* trigonal HgSiN₂ (No. 156), +1.2% (112̄0) biaxial strain: GGA-PBE strain along the (112̄0) plane normal -0.999 %
* Au3In2Sn (C2/m): PET-OMat-S (machine-learned potential) atomic volume 22.7 Å3/atom
* trigonal HfSi₄C₅ (No. 156): PET-OMat-S (machine-learned potential) atomic volume 11.6 Å3/atom
* TiNb4CN4 (C2/m): r2SCAN meta-GGA formation energy from the elements -1.26 eV/atom
* monoclinic TiGe₂O₆ (No. 5), +3% strain applied along the [001] axis: GGA-PBEsol E(ε) − E(0) 1.821 meV per atom, uniaxial normal stress (compression negative) 1.533 GPa
* Ag2TaNbO6 (R3): GGA-PBE a 5.569 Å, c-axis length 13.98 Å, ρ_calc 7.768 g/cm³, average nearest-neighbour interatomic distance 2.033 Å, shortest Nb nearest-neighbour distance 1.925 Å, longest center-to-vertex distance in the Nb coordination polyhedron 2.110 Å
* trigonal Bi₅SbTe₆ (No. 156): PET-OMAD-S (machine-learned potential) (remark: doubtful: it includes the strain energy of another functional's geometry) formation energy from the elements -0.17 eV/atom
* rhombohedral LiFePO₄ (No. 148): PET-OMat-S (machine-learned potential) (remark: not the ground state) lowest zone-center optical phonon frequency (negative if imaginary) 94.36 cm⁻¹
* orthorhombic ordered Sn₀.₇₅Ge₀.₂₅Se (No. 74): DFT-LDA (remark: doubtful: the cells may differ in a second way, such as a distortion that only some of them made, so their differences needn't come from the stated change) energy per atom referenced to the P4/mmm atomic arrangement -2.918 meV per atom
* cubic InWO₃ (No. 221), +1.5% strain along [001], no Poisson relaxation: PET-OMat-S (machine-learned potential) lowest zone-center optical phonon frequency (negative if imaginary) 84.71 cm⁻¹
* orthorhombic ZrSiSe₄ (No. 65): r2SCAN+rVV10 electronic DOS in a window of about ±0.2 eV centered on the Fermi energy 0.148 states/eV per atom
* fluorite CaF₂, +0.5% (111) biaxial strain: GGA-PBE mh* (harmonic average over directions) 1.859 m_0, E(ε) − E(0) 0.260 meV per atom, average of the two in-plane principal stresses (tension taken as positive) 0.589 GPa
* A15 Nb₃Ga (No. 223): GGA-PBEsol ρ_calc 8.641 g/cm³, average nearest-neighbour interatomic distance 2.634 Å, a 5.116 Å, mean Ga-site bond distance (CN = 12) 2.860 Å [measured: a = 5.171 Å (Cr3Si type, annealed)]
* orthorhombic TaMnB₂ (No. 38): PET-OMat-S (machine-learned potential) (remark: without LO-TO splitting) top zone-centre optical mode 765 cm⁻¹
* orthorhombic BaPr₂Mn₂O₇ (No. 63): PBE+U atomic volume 13.7 Å3/atom
* rhombohedral PbSnTe₂ (No. 166): PET-OMat-S (machine-learned potential) atomic volume 34.2 Å3/atom